DFT results

When PbZrO3 (Pm-3m) is measured, the C11 is 180.3 GPa (cubic perovskite, single crystal, paraelectric phase, softened close to the antiferroelectric transition temperature, Brillouin light scattering) and the C44 is 62.6 GPa (cubic perovskite, single crystal, paraelectric phase, close to the antiferroelectric transition temperature, Brillouin light scattering). When cubic perovskite lead zirconate is calculated with DFT (PBEsol), the shear modulus (Hill average) is 82.94 GPa, the Young's modulus (Hill average) is 214.0 GPa, the elastic constant C11 is 326.5 GPa, the elastic constant C12 is 91.55 GPa and the elastic constant C44 is 65.49 GPa.

We ran optB88-vdW on HZO (HfZrO4) in I41/a (uniaxial strain ε = +0.8% along [001]) (remark: doubtful) and found that its hole mass (harmonic mean over directions) is 1.292 m_e.